formula  symmetry  case  theory  result
Cd1 Ge1 N2  -  (010) slab, thickness t ≈ 14 Å (ordered-cell indices), Mg substitution at the outermost Cd sites  HISS  electron affinity 3.69 eV
monoclinic N2 S2 Sr5  C2/m  -  GLLB-SC  electron effective mass 0.36 m_e